First-principles data

FeLi2NiO4 (I-4m2, no. 119), neutral Fe antisite on the Li site (FeLi) (site 1 of 2), periodic cell with 32 atoms; LDA; density of states within about 0.4 eV of the Fermi level: 0.648 states/eV per atom; spin polarisation near the Fermi level: -47.61 %; largest spin moment on one atom: 2.089 μB
CIn2NTi4 (P-3m1, no. 164); LDA; density of states within about 0.4 eV of the Fermi level: 0.421 states/eV per atom
GeSiW (I4mm, no. 107); rev-vdW-DF2; density of states within about 0.4 eV of the Fermi level: 0.200 states/eV per atom
Hf5Si3 (P63/mcm, no. 193), substitutional Nb impurity at the Hf site (NbHf) (15-fold site), 10% Nb doping; PBE; density of states within about 0.4 eV of the Fermi level: 0.569 states/eV per atom
PtSe3TeTi, atomically thin sheet; r2SCAN (remark: doubtful); density of states within about 0.4 eV of the Fermi level: 0.190 states/eV per atom
AuAg9InBi (Amm2); PW91; density of states within about 0.4 eV of the Fermi level: 0.282 states/eV per atom
CMo2NTa2 (I-4m2, no. 119), substitutional Sb impurity at the Mo site (SbMo), sublattice concentration 1/10; PBEsol; density of states within about 0.4 eV of the Fermi level: 0.487 states/eV per atom
ε-H2Ti, neutral vacant Ti site (VTi), 24-atom supercell at +1.6% (001) epitaxial strain; AM05 (remark: doubtful: the average over energy may be far from the value at the Fermi level itself, and can even change the other way); density of states within about 0.4 eV of the Fermi level: 0.314 states/eV per atom
Se4SnTi, atomically thin sheet; PBE; density of states within about 0.4 eV of the Fermi level: 0.308 states/eV per atom
Al6NbTa (Cmmm, no. 65), neutral Nb antisite on the Ta site (NbTa), 32-atom supercell at -0.75% (010) epitaxial strain, {001} in tetragonal indexing; r²SCAN+SOC; density of states within about 0.4 eV of the Fermi level: 0.133 states/eV per atom
Si4TiV (Amm2, no. 38); PBE; density of states within about 0.4 eV of the Fermi level: 0.498 states/eV per atom
O4RuTa (Cmmm, no. 65); LDA; density of states within about 0.4 eV of the Fermi level: 0.617 states/eV per atom
AlB2-type B2Sc (P6/mmm, no. 191); r2SCAN; density of states within about 0.4 eV of the Fermi level: 0.266 states/eV per atom
InAu3O2 (Pmma); PW91; density of states within about 0.4 eV of the Fermi level: 0.181 states/eV per atom
HfSi4Ti2Zr (P-1, no. 2); r²SCAN+D3(BJ)-ATM; density of states within about 0.4 eV of the Fermi level: 0.335 states/eV per atom
Hf6NiSb2 (P31m, no. 157), neutral vacant Sb site (VSb), periodic cell with 27 atoms; PBE; density of states within about 0.4 eV of the Fermi level: 0.828 states/eV per atom
orthorhombic GeNi (Pnma, no. 62), (010) slab, thickness t = 5.2 Å; r2SCAN; density of states within about 0.4 eV of the Fermi level: 0.542 states/eV per atom
NbSe2Te2W (P3m1, no. 156); rev-vdW-DF2 (remark: doubtful: the average over energy may be far from the value at the Fermi level itself, and can even change the other way); density of states within about 0.4 eV of the Fermi level: 0.456 states/eV per atom
Mo2Si8VW (I-4m2, no. 119); PBE; density of states within about 0.4 eV of the Fermi level: 0.260 states/eV per atom
PtSeTe (P3m1, no. 156); PBE (remark: doubtful); density of states within about 0.4 eV of the Fermi level: 0.321 states/eV per atom
S2V, neutral vacant vanadium site (Va(V)) in a sheet, periodic cell with 36 atoms; PBE; density of states within about 0.4 eV of the Fermi level: 0.513 states/eV per atom; spin polarisation near the Fermi level: 5.35 %; net spin moment of the cell: 2.899 μB; largest spin moment on one atom: 0.496 μB
ScTe (P63/mmc, no. 194), substitutional Y impurity at the Sc site (YSc), 6.25% Y doping; PBEsol; density of states within about 0.4 eV of the Fermi level: 0.558 states/eV per atom
Al6NbTi (C2/m, no. 12); PBE; density of states within about 0.4 eV of the Fermi level: 0.321 states/eV per atom
Hf2NbO8Ti (Pmmm, no. 47), neutral vacant Hf site (VHf) (site 1 of 2), periodic cell with 36 atoms; LDA; density of states within about 0.4 eV of the Fermi level: 0.164 states/eV per atom
BiRh2 (Fm-3m, no. 225), neutral vacant Rh site (VRh), periodic cell with 24 atoms; PBEsol; density of states within about 0.4 eV of the Fermi level: 0.516 states/eV per atom
CGe5 (P-62m, no. 189), neutral C antisite on the Ge site (CGe) (next to 1 C), periodic cell with 36 atoms; rev-vdW-DF2; density of states within about 0.4 eV of the Fermi level: 0.118 states/eV per atom
fluorite-type Al2Cu (Fm-3m), neutral Al-on-Cu antisite, 24-atom cell; SCAN; density of states within about 0.4 eV of the Fermi level: 0.265 states/eV per atom
AlCTi2 MAX phase, neutral Al antisite on the C site (AlC), periodic cell with 32 atoms; PBE; density of states within about 0.4 eV of the Fermi level: 0.490 states/eV per atom
PdPtSi2 (Pmc21, no. 26); PBEsol+SOC; density of states within about 0.4 eV of the Fermi level: 0.260 states/eV per atom
FeMn (Pm-3m, no. 221), neutral Fe antisite on the Mn site (FeMn), periodic cell with 32 atoms; LDA; density of states within about 0.4 eV of the Fermi level: 1.404 states/eV per atom; spin polarisation near the Fermi level: 43.92 %; net spin moment of the cell: 46.99 μB; largest spin moment on one atom: 1.988 μB
AgMg2 (I4/mmm, no. 139), substitutional In impurity at the Mg site (InMg), sublattice concentration 1/18; PBE (remark: doubtful); density of states within about 0.4 eV of the Fermi level: 0.252 states/eV per atom
Bi3La5 (P63/mcm, no. 193); PBEsol; density of states within about 0.4 eV of the Fermi level: 0.933 states/eV per atom